Computed values

* orthorhombic Pb2AsTaO6 in Amm2, on the lattice of Pb2SbTaO6: HSE06@PBE calculated minimum vertical band gap 2.396 eV
* cubic Pb2HfTiO6 in Fm-3m, +1.5% biaxial strain in the (001) plane: GW (G0W0 from PBE) calculated minimum vertical band gap 2.634 eV